Computed values

| Formula | Space group | Case | Theory | Result |
|---|---|---|---|---|
| hexagonal SnAlBa6Sb | P-6 | - | PBEsol | calculated band gap 0.00 eV |
| tetragonal SnNiCo2 | P4/mmm | in the unit cell of Pd2NiSn | LDA | N(E) within ~0.2 eV of EF 1.675 states/eV per atom; average electron speed at the Fermi level 1.262 10⁵ m/s; spin polarization ratio near the Fermi energy -80.99 %; largest local magnetic moment (spin contribution) 1.068 μ_B |